DFT results

With transition-state theory on optB88-vdW//r²SCAN+rVV10 (no better than guessing on published processes), we obtain for the initial uptake of Mo(CO)6 after the inhibitor trimethylamine (100 Pa; a layer with a one-molecule gap in each cell wherever it stays) on uncovered Mo(110) vs. NH₂/NH-terminated amorphous Si₃N₄ (4.3 and 4.3 per nm² respectively) (under 10 Pa of precursor) (remark: r2SCAN+rVV10 missed its lab check on sticking probabilities; first steps on ideal surfaces, not a film's selectivity; one patch of a glass that a learned potential made; the slab has a lower form; this approach missed its lab check on selectivity; uptake on Mo(110) is rough) a decadic logarithm of the uptake rate ratio r(Mo(110))/r(Si₃N₄) at 150 °C of 10.4, a decadic logarithm of the uptake rate ratio r(Mo(110))/r(Si₃N₄) at 250 °C of 9.2 and a decadic logarithm of the uptake rate ratio r(Mo(110))/r(Si₃N₄) at 350 °C of 8.4.